Calculated properties

Within r2SCAN+rVV10, a freestanding (001)-oriented rutile TiO2 (P42/mnm) film 10 cation layers thick (2×2 supercell, 8 H2O adsorbed on each surface per 84 Å² cell) (remark: not checked against measurements) is found to have a mean bond length of O bound to 2 cations (at the surface) of 1.86 Å, a mean Bader charge of O bound to 2 cations (at the surface) of -1.16 e, a mean bond length of OH bound to 1 cation (at the surface) of 1.91 Å, a mean Bader charge of OH bound to 1 cation (at the surface) of -0.60 e, a mean bond length of OH bound to 2 cations (at the surface) of 2.01 Å and a mean Bader charge of OH bound to 2 cations (at the surface) of -0.63 e.
a substrate-free Hf0.5Zr0.5O2 film with a thickness of 8 cation layers, cut parallel to the (011) plane of the polar Pca21 crystal (1 × (H⁺ attached to the negative side, F⁻ to the positive side) per 37 Å² cell, Hf and Zr occupying alternate planes, polar along c) was studied in r2SCAN+rVV10 (remark: not checked against measurements), where its mean bond length of O bound to 2 cations (at the polarization's negative face) equals 2.06 Å, its mean Bader charge of O bound to 2 cations (at the polarization's negative face) equals -1.32 e, its mean bond length of O bound to 3 cations (at the polarization's negative face) equals 2.12 Å, its mean Bader charge of O bound to 3 cations (at the polarization's negative face) equals -1.32 e, its mean bond length of OH bound to 2 cations (at the polarization's negative face) equals 2.21 Å and its mean Bader charge of OH bound to 2 cations (at the polarization's negative face) equals -0.71 e.
a freestanding (001)-oriented monoclinic HfO2 (P21/c) thin film with a thickness of 5 cation layers (before adsorption) was studied in r2SCAN+rVV10 (remark: not checked against measurements), where its mean bond length of O bound to 2 cations (at the surface) equals 2.03 Å, its mean Bader charge of O bound to 2 cations (at the surface) equals -1.27 e, its mean bond length of O bound to 3 cations (at the surface) equals 2.04 Å, its mean Bader charge of O bound to 3 cations (at the surface) equals -1.27 e, its mean bond length of O bound to 4 cations (at the surface) equals 2.23 Å and its mean Bader charge of O bound to 4 cations (at the surface) equals -1.36 e.
Within r2SCAN+rVV10, a free-standing (001) film of 4 cation layers cut from polar orthorhombic (Pca21) ZrO2 (polar axis c, in-plane lattice relaxed, with areas as cut, bare, faces named by its polarization as cut) (remark: not checked against measurements; the film left that phase as it relaxed, and what it became depends on the search) is found to have a mean bond length of O bound to 2 cations (at the polarization's negative face) of 1.98 Å, a mean Bader charge of O bound to 2 cations (at the polarization's negative face) of -1.24 e, a mean bond length of O bound to 4 cations (at the polarization's negative face) of 2.23 Å and a mean Bader charge of O bound to 4 cations (at the polarization's negative face) of -1.38 e.
Within r2SCAN+rVV10, a freestanding (101)-oriented rutile GeO2 (P42/mnm) film 6 cation layers thick (both in-plane lattice parameters strained by -2%, bare faces) (remark: not checked against measurements) is found to have a mean bond length of O bound to 2 cations (at the surface) of 1.80 Å, a mean Bader charge of O bound to 2 cations (at the surface) of -1.20 e, a mean bond length of O bound to 3 cations (at the surface) of 1.95 Å and a mean Bader charge of O bound to 3 cations (at the surface) of -1.26 e.